GGA-PBEsol predicts that an Ir monomer at a step with a close-packed edge row on Ir(100) (remark: the same calculation in r2SCAN+rVV10 missed its lab check on barriers) has an activation energy for adatom hopping on the upper terrace of 1.163 eV, a diffusion barrier for hopping along the lower step edge of 1.114 eV, an E_hop for descent over the step (from the upper edge) of 1.536 eV, an EES (hopping), descent saddle relative to terrace saddle of 0.328 eV, a step-edge exchange barrier for downward transport, referenced to the adatom at the upper edge of 1.287 eV and an Ehrlich–Schwoebel barrier for exchange (step-descent saddle energy minus terrace saddle energy) of 0.079 eV.
PBEsol on r2SCAN+rVV10 geometries gives a free-standing (011) film of 8 cation layers cut from polar orthorhombic (Pca21) Hf0.5Zr0.5O2 (polar axis c, Hf and Zr in alternate planes, at +1.5% biaxial strain, with 1 × (OH⁻ added on the positive face and H⁺ added on the negative face) per 39 Å² cell) (remark: not checked against measurements; rough, as the bare film leaves this phase) an E_ads per charge pair put on the faces of the bare film by taking up H2O (negative if favourable) of -0.799 eV.
optB88-vdW//rev-vdW-DF2 gives the Ru(CH2CHCH2)2* + O* → Ru(CH2CHCH2)* + CH2CHCH2O* step on the (0001) surface of Ru (remark: the same calculation in rev-vdW-DF2 missed its lab check; the path may rise further; a lower path, on which other bonds change too, may exist; the barrier may be far too high, as the path may not begin at the reactant's lowest pose; only an estimate, as no saddle converged) an activation barrier from reactants adsorbed at infinite separation of 1.67 eV.
ωB97X-D3(BJ) gives the reactant complex of the gas-phase reaction Hf(CH3)2Cp2 + Si(OH)(OSiH3)3 → Hf(CH3)Cp2(OH) + Si(CH3)(OSiH3)3 (singlet; second reactant: a molecular model of a lone silanol; surface modeled: silica) a d(Hf–C) for the bond broken by the reaction of 2.28 Å, a MBO of the Hf–C bond that breaks in the reaction of 0.98, a d(Si–O) for the bond broken by the reaction of 1.62 Å, a MBO of the Si–O bond that breaks in the reaction of 1.34, a r_Hf–O (bond formed during the reaction) of 4.03 Å and a Mayer bond order (MBO) of the Hf–O bond created during the reaction of 0.02.
CCSD(T)//PBE0-D3(BJ) gives the gas-phase reaction BH2(NHtBu) → BH2(NH2) + Me2C=CH2 (remark: not checked against measurements) a one-step enthalpy of the transition state relative to the reactants at 298 K of 344.0 kJ/mol.
r2SCAN on HSE06 geometries gives a vacancy of C in 3C-SiC (space group F-43m) (3C polytype, charge +1, spin 1/2, about Cs symmetry, nucleus: C with 4 Si at 1.86 to 1.89 Å, 1.86 Å from the atom with the most spin, mean of 4 alike) a ∫(ρ↑ − ρ↓) dV over the atom's Voronoi cell of 0.031 electrons.
r²SCAN gives a Pt-for-Si substitution in low quartz (SiO2) (lowest-energy configuration for each charge state) (remark: not checked against measurements) a relaxation volume in charge state 0 of 26.2 Å3.
scalar-relativistic r2SCAN predicts that an isolated pair of neutral Ag and Pt atoms (lowest electronic state found, spin-unrestricted) has a number of excess majority-spin electrons at a distance of 2.2 Å of 1 and a number of excess majority-spin electrons at a distance of 2.4 Å of 1.
r2SCAN + SOC + Boltzmann transport with a constant relaxation time predicts that LaAuAl3 (space group I4mm) (relaxed using the r2SCAN functional) (remark: the same calculation in r2SCAN missed its lab check on Hall coefficients for a constant mean free path) has an initial slope dρ_H/dB of the ordinary Hall resistivity for B ∥ a at 295 K (negative if electron-like) of 1.64 ×10⁻¹⁰ m³/C, an ordinary part of the weak-field Hall coefficient at 295 K for H//c (RH < 0 if electron-like) of 0.192 ×10⁻¹⁰ m³/C and an ordinary Hall coefficient R0 in the weak-field limit at 295 K, averaged over directions (negative for electron-like carriers) of 1.16 ×10⁻¹⁰ m³/C.
optB86b-vdW on r2SCAN geometries predicts that dissolved In in Al3Sc (space group Pm-3m) (chemical potentials bounded by the elemental phases or spontaneous vacancy formation, competing compounds not considered) (remark: the same calculation in r2SCAN missed its lab check) has an Al-rich equilibrium activation enthalpy of diffusion via V_Al, with its most stable site as the zero of energy of 2.28 eV and an equilibrium activation energy for diffusion by the Al vacancy mechanism, relative to its most stable site (Sc-rich limit) of 1.64 eV.
transition-state theory on optB88-vdW//r2SCAN+rVV10 predicts that RuO4 adsorbed on a full inhibitor layer of pyridine (bound by pyridine → C5H4N* + ½ H2; 4.7 per nm²) on bare Cu(111) (1.48 nm² cell, gas at 10 Pa) (remark: not checked against measurements; the inhibitors move aside, over an unknown barrier; with estimated vibrations) has a log10 of the equilibrium fractional coverage by the intact molecule at 250 °C, ignoring reactions of 0.0.
PBE0-D3(BJ)//ωB97X-D3(BJ) gives the electron-induced dipolar dissociation of gaseous AlCl(NH3) into Cl⁻ and Al(NH3)⁺ (remark: not checked against measurements) a thermochemical threshold Eth(0 K) of 6.58 eV.
HSE06//r2SCAN+rVV10 gives the removal of one surface atom as AlCl3(g) on surface obtained from bare a-Al2O3 by exchanging 5.4 O per nm² for 2 Cl apiece (1.11 nm² surface cell) (remark: not checked against measurements; a rebuilt layer, which a real surface needn't reach; an upper bound; one patch of a glass that a learned potential made) a lowest-energy removal cost among the sites examined, any ligands taken off the surface of 0.64 eV.
rev-vdW-DF2 gives the reaction Ti(N(CH3)2)* + H* → Ti* + HN(CH3)2* on Si-terminated C49-TiSi2(021) (axes a < c < b) (remark: this method missed its lab check) an activation barrier from reactants adsorbed at infinite separation of 2.02 eV.
r2SCAN+rVV10 predicts that wurtzite GaN in which Zn replaces 4.17% of the cations and O replaces 4.17% of the anions (stress-free, single Ga46Zn2N46O2 special quasirandom structure, collective polarization reversal through the hexagonal-BN-like intermediate) has a half of the polarisation reversal 2P_s along the c-axis of 131.9 μC/cm2, a mean anion–cation relative displacement of 1.278 Å and a Z* of an anion averaged over its travel of -2.92 e.
r²SCAN gives the Σ33 (225)[1-10] symmetric tilt grain boundary in fcc Rh (remark: a lower structure may exist) a distance from the centre of the largest interstitial void to the nearest atomic nucleus of 2.12 Å.
ωB97M-V//ωB97X-D3(BJ) gives dissociative attachment of an electron to an isolated InF3(thf) molecule to give InF2(thf) and an atomic fluorine anion (thf: tetrahydrofuran) (remark: not checked against measurements) a thermochemical threshold Eth(0 K) of 1.40 eV.
HISS predicts that interstitial O near the interface of amorphous HfO2 on amorphous InGaZnO4 (0.5 Å into the amorphous HfO2 from interface 1, bonded to 1 Hf + 1 O + 1 Zn at charge 0, bonded to 1 Hf + 1 In + 1 Zn at charge -2, Fermi level at the VBM of amorphous InGaZnO4, against O2 molecules) (remark: one site in one model; includes a wider rearrangement of the stack; not converged with the cell's size; its depth differs with its charge; not checked against measurements) has a ΔHf (q = -2) of 5.21 eV.
a mean-field microkinetic model on r2SCAN+rVV10//rev-vdW-DF2 (worse than guessing on published processes) predicts that thermal ALD growth of molybdenum on the Mo(111) surface from sequential pulses of Mo((CH3)3CN)2(N(CH3)2)2 and then B2H6 (doses: 10 Pa for 2 s then 100 Pa for 10 s, with 5 s purges) (remark: this model missed its lab check; the model has no sink for the precursor's carbon, so any that stays limits growth; saturation is unsure, as dense layers rebuild the surface; no growth of Mo, with solid BN favoured; that may be false, as this functional puts deposition too far uphill) has a net growth per cycle (GPC) of Mo at 100 °C of 0.00 atoms/nm² and a net growth per cycle (GPC) of Mo at 200 °C of 0.00 atoms/nm².
TASK on r2SCAN geometries gives GaN (space group P6_3mc) doped with 6.1×10²⁰ cm⁻³ of O replacing 1.39% of the N atoms (periodic charge-neutral doping, pristine r2SCAN lattice constants, SOC not included) (remark: the same calculation in HSE06 missed its lab check) a Fermi energy measured from the top of the valence band of 3.830 eV, a doping-induced increase in optical bandgap of 0.975 eV, an optical effective mass of the conduction electrons of 0.368 m0 and an unscreened plasma energy ħω_p of 1.51 eV.
PBE0-D3(BJ) gives gaseous InF3(thf) (thf: tetrahydrofuran) a shortest In–F bond distance between the central atom and a ligand of 1.937 Å, a longest In–F distance from central atom to ligand of 1.949 Å, an In-L bond length (L bound through O) of 2.200 Å, an intrinsic atomic orbital charge on the central In of 1.63 e and a Bader charge of the central In atom of 2.09 e.
RPBE//rev-vdW-DF2 predicts that the reaction Ir(CH2CHCHCH2)Cp(g) → Ir(s) + 25/4 C(s) + 11/4 CH4(g) (remark: this method missed its lab check, putting depositions too far uphill) has a ΔE_elec of reaction of -4.21 eV, a reaction free energy at 200 °C with each gas at 1 bar of -5.20 eV, a reaction free energy at 300 °C with each gas at 1 bar of -5.38 eV and a reaction free energy at 400 °C with each gas at 1 bar of -5.56 eV.
LAK + Boltzmann transport with a constant mean free path predicts that LaPd2Ge2 (space group I4/mmm) (relaxed using the r2SCAN functional) (remark: not checked against measurements) has an orbital MR (B ⊥ I, Bλ = 100 T nm, three-axis average) of 0.69 %, an orbital MR (B ⊥ I, Bλ = 1000 T nm, three-axis average) of 19 %, an orbital Δρ∥/ρ0 averaged over three axes at Bℓ = 100 T·nm of 0.21 % and an orbital Δρ∥/ρ0 averaged over three axes at Bℓ = 1000 T·nm of 8.0 %.
scalar-relativistic CCSD(T) predicts that a single gas-phase pair of neutral Se and Sr atoms (lowest electronic state found, relative to the separated-atom limit) (remark: not checked against measurements) has an interaction energy at a separation of 0.35 Å of 5596.1 eV, an interaction energy at a separation of 0.4 Å of 3878.4 eV, an interaction energy at a separation of 0.45 Å of 2777.6 eV, an interaction energy at a separation of 0.5 Å of 2063.3 eV, an interaction energy at a separation of 0.6 Å of 1129.5 eV and an interaction energy at a separation of 0.7 Å of 641.9 eV.
HSE06 + Boltzmann transport with a constant mean free path gives Pt5TlP (space group P4/mmm) (r2SCAN structure) (remark: the same calculation in r2SCAN missed its lab check; a component's sign depends on the scattering that is assumed) an initial slope dρ_H/dB of the ordinary Hall resistivity for B ∥ a at 295 K (negative if electron-like) of -1.89 ×10⁻¹⁰ m³/C, an ordinary part of the weak-field Hall coefficient at 295 K for H//c (RH < 0 if electron-like) of 27.1 ×10⁻¹⁰ m³/C and an ordinary Hall coefficient R0 in the weak-field limit at 295 K, averaged over directions (negative for electron-like carriers) of 7.77 ×10⁻¹⁰ m³/C.
HSE06 ΔSCF on r2SCAN+rVV10 geometries predicts that a surface In atom (bonded to 3 O, and to C of the adsorbate; 0.5 Å below the adsorbate-free surface's top heavy atom) beside reacted ZnEt2 (split into C2H5Zn (on O) and C2H5 (on In)) on bare amorphous InGaZnO4 (coverage 0.86 per nm²) (remark: its lab check passed, but had no case like this; one small patch, and a learned potential made the glass; other products may be lower) has an In 3d5/2 chemical shift referenced to the substrate's own In 3d5/2 line of -0.26 eV.
ωB97X-D3(BJ) predicts that gaseous ZrCpH3⁻ (doublet, anion of: (cyclopentadienyl)trihydridozirconium) has a shortest center-to-ligand Zr-C distance of 2.414 Å, a largest Zr–C separation between centre and ligand of 2.584 Å, a shortest center-to-ligand Zr-H distance of 1.926 Å, a largest Zr–H separation between centre and ligand of 1.980 Å, a minimum angle between the Zr–Cp and Zr–H axes of 105 ° and a widest angle at zirconium between a cyclopentadienyl ring centroid and hydrogen of 136 °.
r²SCAN predicts that a Ga atom (neighbours O at 1.88, 1.92, 1.93, 1.95 and 1.97 Å; nearest metal Ga at 2.93 Å; 2.12 Å from the defect) at an O vacancy (charge +2; the missing O was bonded to 3 Ga; nearest metals Ga at 1.8 Å, Ga at 2.1 Å, Ga at 2.3 Å, In at 2.8 Å and Ga at 3.3 Å) in amorphous mixed oxide of indium, gallium and zinc in the atomic proportions 1:4:1 (remark: not checked against measurements; a learned potential made the glass; includes a lasting rearrangement of the glass; without the cell's charged background, about 0.2 eV higher per unit of positive charge; with the core hole its sign may differ) has a ΔEB(Ga 1s, initial state) with respect to the pristine-film Ga average of 0.09 eV and a change in the atom's initial-state Ga 1s binding energy on introducing the defect of 0.67 eV.
RPBE//rev-vdW-DF2 predicts that adsorbed atomic F on Al-terminated Al3Ta(110) (remark: the same calculation in rev-vdW-DF2 missed its lab check) has an Ead (negative = bound) of -5.12 eV and an energy of formation from HF(g) and H2(g) of -1.44 eV.
r²SCAN predicts that an In atom (bonded to 5 O; to 6 O without the defect; 2.87 Å from the defect) at interstitial H (charge -1; as a hydroxyl; nearest metals In at 2.3 Å, Zn at 2.5 Å, In at 2.6 Å, Zn at 2.8 Å and In at 2.9 Å) in amorphous mixed oxide of indium, gallium and zinc in the atomic proportions 4:2:3 (remark: such values missed their lab check, which had only other elements; a learned potential made the glass; metals trap two of the electrons, and in HSE06 such forms are almost never as stable as charge +1; includes a lasting rearrangement of the glass) has a ¹¹⁵In quadrupolar coupling constant C_Q of 149 MHz and a quadrupolar asymmetry of 0.81.
scalar-relativistic ωB97M-V gives a single gas-phase pair of neutral Fe and Br atoms (spin-polarized (unrestricted), lowest state found) (remark: unlike r2SCAN's) a number of excess majority-spin electrons at a distance of 0.4 Å of 1 and a number of excess majority-spin electrons at a distance of 1 Å of 1.
r²SCAN gives a defect pair of an interstitial H atom and an interstitial N atom in Si (charge 0, C1 symmetry, local vibrational mode: the highest of 4, mainly a stretch of N-H) (remark: the structure may be metastable in r2SCAN) a fractional contribution of the defect's hydrogen atom to the kinetic energy of the mode of 0.94, a fractional contribution of the defect's nitrogen atom to the kinetic energy of the mode of 0.06 and a tilt of the defect H atom's oscillation direction away from ⟨110⟩ of 3 °.